Calculated properties

compound; space group; system; functional; remark; result
Si(111), with one H on each top Si atom, after 5.2 exchanges per nm² of H for Br; -; one impact of a neutral 25 eV Ar atom, incident along the normal, on a line that passes 0.73 Å from Br 2.2 Å above the top and 0.72 Å from Si at the top, slab at 0 K, at the moment of the greatest force on the projectile; r2SCAN molecular dynamics; one trajectory, not a mean; "F_net on the projectile 42.2 eV/Å; r_NN(projectile–Br) 1.64 Å; signed depth of the projectile from the uppermost host atom (positive downward) -3.45 Å; projectile kinetic energy 6.32 eV"
ScSi; Cmcm; interstitial C next to a vacancy of Sc; LAK + defect scattering theory; "not checked against measurements; only metastable, as the same atoms are lower as a pair; another form has nearly the same energy"; orientationally averaged specific residual resistivity (dilute limit) 71.4 μΩ cm per at.%
clean InN(10-10) surface; -; "reaction GeH4(g) → GeH3* + H* (dissociative adsorption; GeH3 goes to the N atom and H to the In atom) at two top atoms that face each other across a trough (bare In and bare N), A = 1.61 nm² per surface cell"; rev-vdW-DF2//r2SCAN+rVV10; not checked against measurements; "E_ads of the unreacted molecule (negative = bound) -0.37 eV; reaction energy relative to the separated reactants -1.28 eV"
[GeOCl(OH)]²⁻ dianion in the aqueous phase; -; trigonal-pyramidal geometry, singlet state; ωB97M-V/SMD//B3LYP-D4 with no outer waters; -; "orbital energy of the HOMO -7.539 eV; LUMO eigenvalue (state may have diffuse character) 1.345 eV; solvation free energy (continuum model) -904.8 kJ/mol; total dipole moment (COM origin) 8.03 D"
an N vacancy near the interface of Si3N4 on GaN(1-100); -; 4.4 Å into the GaN from interface 2, at a site bonded to 4 Ga; HSE; one site in one model; "total spin magnetization in charge state 0 1 μ_B; minimum Ga–Ga distance across the vacancy (q = 0) 2.95 Å; highest Hirshfeld atomic spin density, on Ga, q = 0 0.15 μ_B"
Re adatom on free-standing 1H-MoTe2 monolayer with a Mo monovacancy; -; -; HSE06+rVV10 on r2SCAN+rVV10 geometries; "not checked against measurements; a trap on the path costs more to leave; leaving the opening costs more"; ΔE‡ for passage through the sheet, relative to the landing site 0.67 eV
Ir(111) (clean); -; band of the scissor of CH2 bonded to C and Zn (one mode per cell) at the reacting site after the step ZnEt2 → ZnEt* + Et*, in-plane cell area of 1.0 nm²; r2SCAN+rVV10; "such values missed their lab check in r2SCAN+rVV10; noisy force constants; the product may have lower forms"; harmonic wavenumber 1435 1/cm
4H-SiC; -; N_i center, 4H host, orientation-averaged, defect in the -1 charge state, scattering by free electrons and holes omitted; HSE06 (partly with r2SCAN force constants) + T-matrix and Boltzmann transport; "the same calculation in r2SCAN missed its lab check on dopants that give free carriers; the defect's scattering is probably a little low; from a small supercell, whose images affect the defect strongly"; "number density of defects degrading the 300 K lattice thermal conductivity by 10% 2.3e+18 cm^-3; number density of defects degrading the 300 K lattice thermal conductivity by 50% 4.8e+19 cm^-3"
Zn4SeS3; P-43m; interstitial Mn, an ordered alloy, in the growth that favours it most, with chemical potentials relative to the elements of -0.45 eV for Mn; r2SCAN with HSE06 band edges; "a lower state may be missing; not checked against measurements"; "charge-state +2 formation energy (E_F at the VB maximum) -1.29 eV; charge-state +1 formation energy (E_F at the VB maximum) 0.67 eV; charge-state 0 formation energy (E_F at the VB maximum) 3.51 eV; charge-state -1 formation energy (E_F at the VB maximum) 6.48 eV; defect formation energy E^f for a mid-gap Fermi level 1.74 eV"
unmodified palladium (111); -; ordered monolayer of the amine C12H27N (R-NH2 → RNH2*, R = dodecyl), 4.36 molecules per square nanometre, with 2 in the computational cell; r2SCAN+rVV10 on rev-vdW-DF2 geometries; "not checked against measurements; r2SCAN+rVV10's magnetism here may be an artefact"; "energy change per molecule on reaction of the gas with the uncoated surface (negative if energy is released) -1.97 eV; WF of the uncoated surface 5.34 eV"
non-crystalline Ga-Zn oxide of metal composition Ga:Zn = 1:1; -; "O atom (bonded to 2 Ga and 1 Zn; 3.01 Å from the defect) at interstitial H (charge -1; as a hydroxyl; nearest metals Zn at 2.6 Å, Ga at 2.6 Å, Zn at 2.7 Å, Zn at 2.8 Å and Ga at 2.9 Å)"; r²SCAN; "such values missed their lab check; a learned potential made the glass; metals trap two of the electrons"; "¹⁷O quadrupole coupling C_Q (eQV_zz/h) 5.19 MHz; electric-field-gradient (EFG) asymmetry η 0.45"
acetic acid adsorbed on α-quartz SiO2(0001) with 9.7 F per nm²; -; coverage 0.70 per nm², intact; r2SCAN+rVV10; -; "length of the shortest O-H···F H-bond, measured from the adsorbate H atom to the acceptor 1.99 Å; largest Δd(C-O) on adsorption -0.016 Å; largest Δd(C-H) on adsorption 0.006 Å; largest adsorption-induced change in C-C bond length -0.005 Å"
dangling bond on an As atom bonded to two Ga atoms and one In atom close to the In0.5Ga0.5As(110)/Al2O3 interface; -; 1.1 Å into the In0.5Ga0.5As from interface 2, the lower (110) face of In0.5Ga0.5As against Al2O3, total charge 0, reaction: As-H + H2O → As-OH + H2; RPBE; "one path at one site in one model; an end point may not be fully relaxed; the path dips below its start; not checked against measurements"; reaction energy (negative = exothermic) 0.92 eV
hydroxylated (001) surface of anatase TiO2 with 4.7 terminal OH groups per nm²; -; "surface O atom (bonded to H and 2 Ti; 1.4 Å below the adsorbate-free surface's top heavy atom) beside intact adsorbed Hf(NMe2)4, at a coverage of 0.78/nm²"; HSE06 ΔSCF on r2SCAN+rVV10 geometries; "its lab check passed, but had no case like this; the real surface's full reconstruction is left out; at best metastable, as a reacted form is lower"; "O 1s BE (vs. E_vac of the adsorbate-free surface, one-point calibration to experiment) 536.66 eV; O 1s core-level shift with respect to the substrate line 0.91 eV"
an adlayer of CO on Rh(100); -; 1.16 nm² cell; r2SCAN+rVV10//rev-vdW-DF2; -; "ΔE_ads per adsorbate (mean, 0.9 nm^-2, negative = exothermic) -2.33 eV; ΔE_ads per adsorbate (mean, 3.4 nm^-2, negative = exothermic) -2.34 eV; ΔE_ads per adsorbate (mean, 5.2 nm^-2, negative = exothermic) -2.33 eV; ΔE_ads per adsorbate (mean, 6.9 nm^-2, negative = exothermic) -2.32 eV; ΔE_ads per adsorbate (mean, 8.6 nm^-2, negative = exothermic) -2.27 eV; ΔE_ads per adsorbate (mean, 10.3 nm^-2, negative = exothermic) -2.24 eV"
ordered Hf0.5Zr0.5O2; Pc, #7; Mg_Hf-H_i complex, net spin moment: 1 μB for charge -2, 0 μB for charge -3; HSE; "one charge is never the lowest (negative U); the pair isn't bound at some charges"; "offset ΔQ of the potential energy curve minima for charge states -2 and -3 5.41 amu^½ Å; maximum ionic displacement between the -2 and -3 charge states 0.79 Å"